{"compound": "CaRu4Sn6", "space_group": "I-42m", "system": "(001) surface, 14.7 Å film", "method": "rMS-RPBEl", "density of states within about 0.2 eV of the Fermi level [states/eV per atom]": 0.715}
{"compound": "CaMg5Ag2", "space_group": "Immm", "system": "(100) surface, 7.2 Å film", "method": "r2SCAN", "density of states within about 0.2 eV of the Fermi level [states/eV per atom]": 0.528}
{"compound": "NiPt₄(110) slab", "space_group": "No. 87", "system": "d_slab = 12.9 Å", "method": "BEEF-vdW", "density of states within about 0.2 eV of the Fermi level [states/eV per atom]": 1.686, "spin polarisation near the Fermi level [%]": -23.82, "largest spin moment on one atom [μB]": 0.784}
{"compound": "CuNbTe₂", "space_group": "No. 11", "method": "SCAN+rVV10", "density of states within about 0.2 eV of the Fermi level [states/eV per atom]": 0.311}
{"compound": "AuAsTe(001) slab", "space_group": "No. 12", "system": "d_slab = 19.7 Å", "method": "r²SCAN+D3(BJ)", "density of states within about 0.2 eV of the Fermi level [states/eV per atom]": 0.231}
{"compound": "Sn₂Al₃FeY₃(101̄0) slab", "space_group": "No. 189", "system": "d_slab = 18.6 Å", "method": "r2SCAN", "density of states within about 0.2 eV of the Fermi level [states/eV per atom]": 0.422}
{"compound": "Ni₅Fe(010) slab", "space_group": "No. 65", "system": "d_slab = 5.2 Å", "method": "LDA", "remark": "doubtful", "density of states within about 0.2 eV of the Fermi level [states/eV per atom]": 1.130, "spin polarisation near the Fermi level [%]": -53.04}
{"compound": "Ni₃Sb", "space_group": "No. 221", "method": "r2SCAN", "density of states within about 0.2 eV of the Fermi level [states/eV per atom]": 0.866, "mean Fermi velocity [10⁵ m/s]": 2.811}